PbNpIrO6 (space group P-31c) by r2SCAN meta-GGA => net magnetic moment μ 0.0 μB/atom
VPd5Au2 (space group I4/mmm) by r2SCAN meta-GGA => mean atomic volume 15 A^3/atom
Ta2IrTe6 (space group C2/m) by r2SCAN+rVV10 (remark: metallic, and in good metals electrons carry most of the heat) => B/G ratio 2.02, longitudinal acoustic velocity 2.89 km/s, transverse wave speed c_T 1.58 km/s, average sound velocity 1.76 km/s, θ_D 175 K, minimum lattice thermal conductivity 0.38 W m⁻¹ K⁻¹
Au2AgAl (space group P4/mmm) by r2SCAN meta-GGA => maximum ρλ over the transport axes 12.5 ×10⁻¹⁶ Ω m²
Na3NpPu2Se6 (space group C2/m) by r2SCAN+rVV10 => 6d orbital population per Np atom (occupied states) 1.9, 5f orbital population per Np atom (occupied states) 4.2, neptunium 5f band centre (filled states only, valence band top at zero) -0.62 eV, 6d orbital population per Pu atom (occupied states) 2.0, 5f orbital population per Pu atom (occupied states) 5.3, plutonium 5f band centre (filled states only, valence band top at zero) -1.01 eV
MoCr2Pt8 (space group C2/m) by r2SCAN meta-GGA => mean Mo Bader volume 12.1 Å^3, mean Cr Bader volume 9.8 Å^3, mean Pt Bader volume 16.6 Å^3
YbMnGe (space group P-62m) by r2SCAN meta-GGA => largest magnetic moment from the spin density integrated over an atomic sphere 4.00 Bohr magnetons
SrSiAs2 (space group I-42d) by r2SCAN+rVV10 shifted to the HSE06 gap => calculated absorption threshold measured from the band-gap energy 0.81 eV, energy at which direct absorption first reaches 10 per micrometre 2.63 eV, α at 589 nm (direct transitions only) 0.80 per μm, ideal PCE at 0.5 μm absorber thickness (direct transitions only) 12.2 %
CsMgPS4 (space group P21/m) by r2SCAN+rVV10 => formation energy per atom -1.1 eV/atom
DyRh3B (space group Pm-3m) by r2SCAN meta-GGA => electronic density of states at the Fermi level N(E_F) 0.61 per eV per atom
Sr3Fe3NbSi2O14 (space group P321) by r2SCAN+U => T_CW -142 K
La2MgPd (space group P4/mmm) by r2SCAN meta-GGA => bandwidth of hyperbolic dispersion 0.00 eV, avg. Im ε_inter for λ from 800 to 2500 nm 33